Computed values

In the lab, unstrained InSb (cubic, F-43m) shows a band gap of 0.18 eV (300 K). When wurtzite InSb in P63mc (+1.8% shear strain between [1-100] and [0001]) is calculated with HSE06 (remark: doubtful: the gap is so narrow that the bands may be crossed or inverted), the theoretical Eg (direct) is 0.125 eV.
We ran r²SCAN on ordered KGa0.5In0.5O2 in P2/m and found that its electron effective mass m* is 0.33 m₀.
When NaBHfO4 in I-4 (on the lattice of NaBTiO4) is calculated with HISS (remark: without LO-TO splitting), the maximum zone-center phonon frequency (no LO-TO splitting) is 986 cm-1.
We ran PBEsol on AgHf4Zn in P4/mmm and found that its K0 is 121 GPa.